HSE06 hybrid DFT run on Hg2ZnTe3 [Cc] finished: calculated least direct gap = 0.66 eV